Simulation summary

AlPSe3 (C2/m), neutral Se vacancy (next to 2 Al and 1 P), 30-atom cell
functional: r2SCAN+D3(BJ)
remark: doubtful: the moment doesn't fit the electron count, so bands are partly filled on this k-mesh
total magnetic moment per cell: 1 μ_B
highest spin magnetic moment among all atomic sites: 0.404 μ_B

cubic SnBaO3, scandium on the tin site, 1 in 8
functional: LDA
remark: doubtful
total magnetic moment per cell: 0.004 μ_B
highest spin magnetic moment among all atomic sites: 0.000 μ_B

SnHf3S8 (P2/m), lanthanum on the hafnium site (site 1 of 2), 1 in 6
functional: HSE06+D3(BJ)
remark: doubtful
total magnetic moment per cell: 0.500 μ_B
highest spin magnetic moment among all atomic sites: 0.145 μ_B

hexagonal close-packed Ni, substitutional iridium, 1 in 36
functional: LDA
remark: doubtful
total magnetic moment per cell: 22.35 μ_B

In2GaAlP4 (Pc), neutral Al vacancy, 32-atom cell
functional: mTASK
remark: doubtful: a label or description may not fit the structure that was computed
total magnetic moment per cell: 1 μ_B
highest spin magnetic moment among all atomic sites: 0.144 μ_B

FeTi2O5 (Cmcm), neutral O vacancy (next to 2 Fe and 2 Ti), 48-atom cell
functional: r2SCAN
total magnetic moment per cell: 22 μ_B
highest spin magnetic moment among all atomic sites: 3.550 μ_B

ordered Sc0.125Ga0.625Al0.25N (Cm), neutral missing nitrogen atom (site 1 of 8), 32-atom cell
functional: PBEsol
total magnetic moment per cell: 0.938 μ_B
highest spin magnetic moment among all atomic sites: 0.103 μ_B

GaSe (P-6m2), Cr substituting for Ga (site 1 of 2), 1 in 16
functional: vdW-DF
remark: doubtful: the moment doesn't fit the electron count, so bands are partly filled on this k-mesh
total magnetic moment per cell: 3.111 μ_B
highest spin magnetic moment among all atomic sites: 3.147 μ_B

TaLaO4 (Cmc21), cadmium on the tantalum site, 1 in 4
functional: r2SCAN+D3(BJ)
total magnetic moment per cell: 3 μ_B
highest spin magnetic moment among all atomic sites: 0.775 μ_B

Cd2HgZn3S6 (P3m1), As substituting for S (next to 1 Hg and 3 Zn), 1 in 18
functional: PBEsol
remark: doubtful: the moment doesn't fit the electron count, so bands are partly filled on this k-mesh
total magnetic moment per cell: 0.513 μ_B
highest spin magnetic moment among all atomic sites: 0.091 μ_B

cubic AlP, nickel on the aluminum site, 1 in 27
functional: PBEsol
remark: doubtful: the moment doesn't fit the electron count, so bands are partly filled on this k-mesh
total magnetic moment per cell: 1.25 μ_B
highest spin magnetic moment among all atomic sites: 0.493 μ_B

CoRh3Ti4 (P4/mmm), vanadium on the titanium site (13-fold site), 1 in 16
functional: r2SCAN
remark: doubtful
total magnetic moment per cell: 4.879 μ_B

rock-salt CdO, erbium on the cadmium site, 1 in 16
functional: HSE06
total magnetic moment per cell: 2.963 μ_B
highest spin magnetic moment among all atomic sites: 2.911 μ_B

FePTe (P21/c), neutral Te vacancy, 36-atom cell
functional: PBEsol
total magnetic moment per cell: 0.000 μ_B
highest spin magnetic moment among all atomic sites: 0.383 μ_B

Cu3CaO4 (Cmmm), yttrium on the calcium site, 1 in 4
functional: BEEF-vdW
remark: doubtful: the moment doesn't fit the electron count, so bands are partly filled on this k-mesh
total magnetic moment per cell: 3.464 μ_B
highest spin magnetic moment among all atomic sites: 0.364 μ_B

GeClBr (Pmn21), Sb substituting for Ge, 1 in 8
functional: r2SCAN+rVV10
total magnetic moment per cell: 0.999 μ_B
highest spin magnetic moment among all atomic sites: 0.286 μ_B

Cs8SeCl5Br2 (C2/m), close pair
functional: PBEsol
total magnetic moment per cell: 2 μ_B
highest spin magnetic moment among all atomic sites: 0.853 μ_B
pair interaction energy E_int (negative values indicate attraction): -0.069 eV

Al2O3 (Pbcn), Br substituting for O (site 1 of 2), 1 in 24
functional: PBEsol
remark: doubtful
total magnetic moment per cell: 0.407 μ_B
highest spin magnetic moment among all atomic sites: 0.016 μ_B

Cu3Fe4DyO12 (Im-3), rhenium on the iron site, 1 in 8
functional: PBEsol
remark: doubtful
total magnetic moment per cell: 21.4 μ_B

B20 RuGe (P213), chlorine on the germanium site, 25% Cl
functional: PBEsol
total magnetic moment per cell: 0.902 μ_B
highest spin magnetic moment among all atomic sites: 0.209 μ_B

SnCr2MnO6 (R3), nickel on the chromium site (site 2 of 2), 1 in 8
functional: r2SCAN
total magnetic moment per cell: 4 μ_B
highest spin magnetic moment among all atomic sites: 4.254 μ_B

TeO3 (P6322), Ta substituting for Te, 1 in 12
functional: HSE06
total magnetic moment per cell: 1 μ_B
highest spin magnetic moment among all atomic sites: 0.120 μ_B

CaIrO3-type MgGeO3, phosphorus on the oxygen site (4-fold site), 1 in 18
functional: r2SCAN
total magnetic moment per cell: 1 μ_B
highest spin magnetic moment among all atomic sites: 0.457 μ_B

PbBPO5 (P3121), neutral Li interstitial, 24-atom cell
functional: r2SCAN+rVV10
total magnetic moment per cell: 1 μ_B
highest spin magnetic moment among all atomic sites: 0.112 μ_B

Sn2K2S5 (C2/c), arsenic on the sulfur site (site 1 of 3), 1 in 20
functional: r2SCAN+rVV10
total magnetic moment per cell: 1 μ_B
highest spin magnetic moment among all atomic sites: 0.501 μ_B

Na2ScAgCl6 (R3), neutral Cl vacancy (site 1 of 2), 30-atom cell
functional: PBEsol
remark: doubtful
total magnetic moment per cell: 1 μ_B

τ-AlMn (P4/mmm), cadmium on the aluminum site, 1 in 16
functional: WC
remark: doubtful
total magnetic moment per cell: 39.63 μ_B

TiSiC2 (P-4m2), P substituting for C, 6.25% P
functional: PBEsol
remark: doubtful
total magnetic moment per cell: 0.459 μ_B
highest spin magnetic moment among all atomic sites: 0.039 μ_B

CrRb3H6 (Fm-3m), strontium on the rubidium site (12-fold site), 1 in 12
functional: HSE06
remark: doubtful
total magnetic moment per cell: 11 μ_B

AlInSc4N6 (P3m1), carbon on the nitrogen site (site 1 of 6), 1 in 24
functional: HSE06
remark: doubtful: a missing or small moment may come from starting with too little spin, or none
total magnetic moment per cell: 0.000 μ_B
highest spin magnetic moment among all atomic sites: 0.000 μ_B

WO3 (P4/nmm), rhodium on the tungsten site, 1 in 8
functional: PBEsol+SOC
remark: doubtful: the moment doesn't fit the electron count, so bands are partly filled on this k-mesh
total magnetic moment per cell: 2.9 μ_B
highest spin magnetic moment among all atomic sites: 0.928 μ_B
maximum absolute site-resolved orbital moment m_orb: 0.017 μ_B

Ti3LiO6 (R3), neutral missing titanium atom (site 2 of 3), 40-atom cell
functional: PBEsol
total magnetic moment per cell: 0.000 μ_B
highest spin magnetic moment among all atomic sites: 0.000 μ_B